DFT results

With rev-vdW-DF2, we obtain for the reaction AlHF2* → AlHF* + F* on Al-terminated NiAl(100) (remark: this method puts whole depositions too far uphill) a reaction energy (each species adsorbed separately) of -0.05 eV.

With RPBE//r2SCAN+rVV10, we obtain for the etch step (*Ge)2GeBr2 + Br2(g) → (*Ge)GeBr3 + *GeBr (Br2 breaking the Ge-Ge back bond; once the site has reacted with 1 HBr) on H/Ge(100)-(2×1) with H-Ge-Ge-H dimers (1.28 nm² cell) (remark: not checked against measurements) a reaction energy (from the separated reactants to the product) of -0.38 eV and a reaction energy (from the separated reactants to the product, at the best site found) of -0.43 eV.

With RPBE//rev-vdW-DF2, we obtain for the reaction C2H2* → CHC* + H* on Co/Si-terminated CoSi2(110) (remark: not checked against measurements) a reaction energy (each species adsorbed separately) of 1.07 eV.

Calculations on the reaction N-H* + N-ZnEt* → (N)2Zn* + C2H6 (later ligand exchange; following N-H* + ZnEt2 → N-ZnEt* + C2H6; the grafted Zn is bonded to one N and one NH2 of the surface) on (0001) face of β-Si₃N₄ bearing 6.0 NH₂ and 6.0 NH per 100 Å² (1.50 nm² cell) with HSE06-D3(BJ)//r2SCAN+rVV10 (remark: not checked against measurements; may be largely strain) yield a reaction energy (to the separated products) of 0.80 eV, a reaction energy (to the adsorbed products, before desorption) of 0.58 eV and a desorption energy of the gaseous product of 0.21 eV.

Calculations on the etch step *OH + *OH → *O + H2O(g) (H2O forming from OH and a neighbouring OH; once the site has reacted with 2 HF) on bare (001) surface of monoclinic ZrO₂ (1.07 nm² cell) with HSE06-D3(BJ)//r2SCAN+rVV10 (remark: not checked against measurements; other bonds change too; the initial surface may have a lower form; the surface is metastable, as it has a lower form) yield a reaction energy (to the separated products, at the best site found) of 1.98 eV.

With RPBE//rev-vdW-DF2, we obtain for the reaction Si₃H₈* → SiH₃SiHSiH₃* + H* on Ni/Si-terminated NiSi(111) precovered with 1.9 (Cp) per nm² (1.54 nm² cell) (remark: not checked against measurements) a reaction energy (each species adsorbed separately) of -1.40 eV.

With HSE06-D3(BJ)//r2SCAN+rVV10, we obtain for the ligand transfer F* + MoO2Cl2 → Cl* + MoO2FCl, which hands Cl to a top Zn atom (originally bonded to 4 F and 1 O) on F-terminated wurtzite ZnO(10-10) with 11.9 F/nm² (1.34 nm² cell) (remark: not checked against measurements; other bonds change too; the surface is metastable, as it has a lower form) a reaction energy (from the most strongly bound state found to the separated products) of 1.03 eV.

Calculations on the reaction O-Ti(OiPr)3* → O-TiH(OiPr)2* + Me2C=O (β-hydride elimination; following O-H* + Ti(OiPr)4 → O-Ti(OiPr)3* + iPrOH; the grafted Ti is bonded to one O and one OH of the surface) on hydroxylated anatase TiO2(001), with 4.7 terminal OH per nm² (1.28 nm² cell) with r2SCAN+rVV10 (remark: not checked against measurements) yield a reaction energy (to the separated products) of 2.68 eV, a reaction energy (to the separated products, at the best site found) of 2.18 eV, a reaction energy (to the adsorbed products, before desorption) of 1.95 eV and a desorption energy of the gaseous product of 0.73 eV.